Within HSE06, PbCd2SeTe2 (P3m1) is found to have an E$_f$ of -0.52 eV atom⁻¹.